First-principles data

[r²SCAN] post-spinel CaV₂O₄: bulk modulus = 184 GPa
[r²SCAN] Cr₆Re₇ in R-3m, no. 166: bulk modulus = 346 GPa
[r²SCAN] BaAgGe in Imm2: bulk modulus = 45 GPa
[r²SCAN] Ge2ON2 in Cmc21: bulk modulus = 85 GPa
[r²SCAN] YReO₄ in Cmcm, no. 63: bulk modulus = 173 GPa
[PBEsol] Zr₆PdZn in Pm-3, no. 200: bulk modulus = 114 GPa
[r²SCAN] Ni₉SiSb₂ in P4/mmm, no. 123: bulk modulus = 201 GPa
[r²SCAN] CdGeP₂ chalcopyrite: bulk modulus = 74 GPa
[r²SCAN] InHf₄N₃ in P-6m2, no. 187: bulk modulus = 195 GPa
[r2SCAN+D4] anti-CdI2-type Ta₂C: bulk modulus = 276 GPa
[r²SCAN] MoF₃ in R-3c, no. 167: bulk modulus = 22 GPa
[r²SCAN] Ag2Cu2O3 in I41/amd: bulk modulus = 126 GPa
[r²SCAN] Ca₆ThO₈ in Fm-3m, no. 225: bulk modulus = 94 GPa
[r²SCAN] AgMgGaTe₃ in I-42d, no. 122: bulk modulus = 42 GPa
[r2SCAN+rVV10] GeO in P212121: bulk modulus = 37 GPa
[r²SCAN] Ni₂₀Al₃B₆ in Fm-3m, no. 225: bulk modulus = 239 GPa